Calculated properties

Mn2Zr2CSi2 (space group I4/mmm) / PBEsol+SOC / computed band gap: 0.00 eV
Hf2PdNiSi4 (space group Pm) / HSE06 / DOS within ~0.2 eV of EF: 0.366 states/eV per atom
CoNiAs (space group P-62m) / LDA (remark: doubtful: it includes the strain energy of another functional's geometry) / formation energy from the elements: -0.19 eV per atom
LaPtGa2 (space group Cmmm) / HSE06 / DOS within ~0.2 eV of EF: 0.347 states/eV per atom